Calculated properties

magnesium lanthanum oxide (MgLa₃O) [Pm3̄m]; PBEsol; Poisson's ratio (Hill) 0.264; longitudinal wave velocity of the polycrystalline aggregate 4.255 km s⁻¹; aggregate shear-wave velocity VS 2.410 km s⁻¹; Debye temperature from elastic constants 270.4 K